Simulation summary

LDA predicts that a neutral S vacancy in Ga₄Te₂SeS (P3m1, No. 156) (32-atom cell, from the pure elements) (remark: doubtful: it includes the strain energy of another functional's geometry) has a formation energy of 3.43 eV.
PBE+D3(BJ) predicts that the (11-20) surface of Cu2AlGaO4 (P-3m1) (5.9 Å film) (remark: doubtful: it includes the strain energy of another functional's geometry) has a surface energy of 1.56 J/m².
MACE-MPA-0 (machine-learned potential) gives the (11-20) surface of BaS (P63/mmc) (10.9 Å film) a surface energy of 0.58 J/m².
PBEsol predicts that the (10-10) surface plane of PtCu₅ (P-3m1, No. 164) (4.5 Å film) has a work function of 4.81 eV.